First-principles data

amorphous InGaZnO_x (In/Ga/Zn molar ratio 2/3/1), In atom (neighbours O at 2.13, 2.14, 2.16, 2.19, 2.19 and 2.62 Å; nearest metal Ga at 3.04 Å; 1.94 Å from the defect) at an O vacancy (charge +2; the missing O was bonded to 1 In and 2 Ga; nearest metals In at 1.9 Å, Ga at 2.5 Å, Ga at 2.6 Å, Ga at 3.0 Å and Ga at 3.3 Å)
functional: LAK ΔSCF on r2SCAN geometries
remark: not checked against measurements; a learned potential made the glass; without the cell's charged background, about 0.2 eV higher per unit of positive charge
In 3d BE shift vs. mean In BE of the defect-free film: 0.55 eV

amorphous In-Zn mixed oxide with a molar In-to-Zn ratio of 5:1, nearest metal to an H on metal at an O vacancy holding two H (charge 0)
functional: r2SCAN ΔSCF
remark: not checked against measurements; a learned potential made the glass; some sites aren't minima in HSE06; some sites include a lasting rearrangement of the glass
In 3d core-level shift (CLS) averaged over 12 In sites and referenced to the mean In binding energy in the defect-free film: 0.14 eV
minimum In 3d core-level binding-energy shift over 12 In sites (relative to the In mean in the defect-free film): -0.05 eV
maximum ΔEB(In 3d) over 12 In-occupied sites, referenced to the mean for In in the defect-free film: 0.42 eV
1σ width of the In 3d core-level shift (CLS) distribution for the 12 sites where that species is In: 0.15 eV
chemical shift of the In 3d binding energy with respect to its average in the defect-free film, averaged over the 6 In atoms bound to 4 O and 1 H: 0.20 eV
chemical shift of the In 3d binding energy with respect to its average in the defect-free film, averaged over the 3 In atoms bound to 5 O and 1 H: 0.07 eV

amorphous InGaZnO_x (In/Ga/Zn molar ratio 3/2/1), In atom (neighbours O at 2.01, 2.05, 2.07, 2.25 and 2.44 Å; nearest metal In at 3.06 Å; 2.28 Å from the defect) at an O vacancy (charge +2; the missing O was bonded to 3 In and 1 Ga; nearest metals In at 2.3 Å, In at 2.4 Å, Ga at 2.4 Å, In at 2.5 Å and Ga at 3.7 Å)
functional: HSE06 ΔSCF on r2SCAN geometries
remark: not checked against measurements; a learned potential made the glass; without the cell's charged background, about 0.2 eV higher per unit of positive charge
In 3d BE shift vs. mean In BE of the defect-free film: 0.57 eV

amorphous In-Ga-Zn oxide (In:Ga:Zn = 5:1:3), metal with a share of the trapped electrons at interstitial H (charge -1; with two electrons trapped on metals)
functional: r2SCAN ΔSCF
remark: not checked against measurements; a learned potential made the glass; without the cell's charged background, about 0.2 eV higher per unit of positive charge; most sites may ionize in a larger cell; some sites aren't minima in HSE06; most sites include a lasting rearrangement of the glass; most sites are probably less stable than at charge +1
In 3d core-level shift (CLS) averaged over 32 In sites and referenced to the mean In binding energy in the defect-free film: -0.44 eV
minimum In 3d core-level binding-energy shift over 32 In sites (relative to the In mean in the defect-free film): -0.93 eV
maximum ΔEB(In 3d) over 32 In-occupied sites, referenced to the mean for In in the defect-free film: 0.08 eV
In 3d core-level shift (CLS) averaged over the 8 sites with 3 O as bonded neighbours and referenced to the mean In binding energy in the defect-free film: -0.38 eV
In 3d core-level shift (CLS) averaged over the 17 sites with 4 O as bonded neighbours and referenced to the mean In binding energy in the defect-free film: -0.49 eV
In 3d core-level shift (CLS) averaged over the 7 sites with 5 O as bonded neighbours and referenced to the mean In binding energy in the defect-free film: -0.39 eV

amorphous In-Zn mixed oxide with a molar In-to-Zn ratio of 1:1, In atom (neighbours O at 2.09, 2.11, 2.22, 2.25, 2.27 and 2.47 Å; nearest metal Zn at 3.12 Å; 3.2 Å from the defect) at interstitial H (charge +1; as a hydroxyl; nearest metals In at 2.6 Å, Zn at 2.6 Å, In at 2.6 Å, In at 2.7 Å and In at 3.2 Å)
functional: HSE06 ΔSCF on r2SCAN geometries
remark: not checked against measurements; a learned potential made the glass; without the cell's charged background, about 0.2 eV higher per unit of positive charge
In 3d BE shift vs. mean In BE of the defect-free film: 0.20 eV

amorphous InGaZnO_x (In/Ga/Zn molar ratio 10/1/1), In atom (with a share of the trapped electrons; neighbours O at 2.18, 2.19 and 2.29 Å; H at 1.86 Å; nearest metal Ga at 2.76 Å; 1.4 Å from the defect) at an O vacancy with one H 2.5 Å away (charge -1; as H on metal; the missing O was bonded to 2 In and 1 Ga; the metals nearest to the vacant site are In at 1.4 Å, Ga at 1.6 Å, In at 2.2 Å, In at 3.2 Å and In at 3.5 Å)
functional: r2SCAN ΔSCF
remark: not checked against measurements; a learned potential made the glass; metals trap two of the electrons, and in HSE06 such forms are almost never as stable as charge +1; without the cell's charged background, about 0.2 eV higher per unit of positive charge
In 3d BE shift vs. mean In BE of the defect-free film: 0.08 eV

amorphous InGaZnO_x (In/Ga/Zn molar ratio 2/1/3), In atom (neighbours O at 2.13, 2.16, 2.18, 2.23 and 2.26 Å; H at 1.96 Å; nearest metal Zn at 3.08 Å; 1.96 Å from the defect) at an O vacancy holding two H (charge 0; as two H on metals; the missing O was bonded to 3 In and 1 Zn; nearest metals In at 2.0 Å, In at 2.1 Å, Zn at 2.5 Å, In at 2.6 Å and Zn at 3.2 Å)
functional: HSE06 ΔSCF on r2SCAN geometries
remark: not checked against measurements; a learned potential made the glass
In 3d BE shift vs. mean In BE of the defect-free film: 0.05 eV

amorphous In-Zn oxide (In:Zn = 1:3), metal with a share of the trapped electrons at an O vacancy holding one H (charge -1; with two electrons trapped on metals)
functional: HSE06 ΔSCF on r2SCAN geometries
remark: not checked against measurements; a learned potential made the glass; without the cell's charged background, about 0.2 eV higher per unit of positive charge; most sites may ionize in a larger cell; some sites aren't minima in HSE06; some sites include a lasting rearrangement of the glass; most sites are probably less stable than at charge +1
In 3d core-level shift (CLS) averaged over 21 In sites and referenced to the mean In binding energy in the defect-free film: -0.49 eV
minimum In 3d core-level binding-energy shift over 21 In sites (relative to the In mean in the defect-free film): -0.99 eV
maximum ΔEB(In 3d) over 21 In-occupied sites, referenced to the mean for In in the defect-free film: -0.05 eV
In 3d core-level shift (CLS) averaged over the 3 sites with 3 O as bonded neighbours and referenced to the mean In binding energy in the defect-free film: -0.28 eV
In 3d core-level shift (CLS) averaged over the 11 sites with 4 O as bonded neighbours and referenced to the mean In binding energy in the defect-free film: -0.55 eV
In 3d core-level shift (CLS) averaged over the 3 sites with 5 O as bonded neighbours and referenced to the mean In binding energy in the defect-free film: -0.56 eV